With PBEsol, we obtain for tetragonal AlAg2F5 [P4/mmm, #123] a formation enthalpy of -2.16 eV/atom.
Calculations on AgTcO4 [I41/a] with LDA yield a formation enthalpy of -1.38 eV/atom.
Calculations on orthorhombic Al4NiPt2Ir [Pmm2, #25] with WC (remark: doubtful: it includes the strain energy of another functional's geometry) yield a formation enthalpy of -0.84 eV/atom.
With r2SCAN, we obtain for monoclinic Ni7CoFe8 [P2/m, #10] (remark: doubtful: it includes the strain energy of another functional's geometry) a formation enthalpy of -0.07 eV/atom.